Within r2SCAN meta-GGA, an O atom (bonded to 1 Ga and 3 Zn; 3.25 Å from the defect) at an O vacancy (charge 0; the missing O was bonded to 1 In, 1 Ga and 2 Zn; nearest metals In at 1.6 Å, Zn at 1.8 Å, Ga at 2.3 Å, Zn at 2.8 Å and Ga at 3.4 Å) in amorphous InGaZnO4 (cooled at 270 K/ps) (remark: not checked against measurements; a learned potential made the glass; with the core hole its sign may differ) is found to have an initial-state O 1s binding-energy shift (relative to its element's mean in the defect-free film) of 0.31 eV and an initial-state O 1s binding-energy shift (relative to the same atom without the defect) of -0.34 eV.